Simulation summary

Q: What does PET-OMat-S (machine-learned potential) give for Ti3Ta3C4N2 in P4mm?
A: The formation energy is -1.02 eV per atom.